Computed values

1. germanium ditelluride (GeTe2) (space group I-42d): HSE06 with spin-orbit coupling valence-band-edge valley splitting calculated with HSE06 0.000 meV, direct–fundamental bandgap difference ΔE_g in HSE06 with SOC 0.72 eV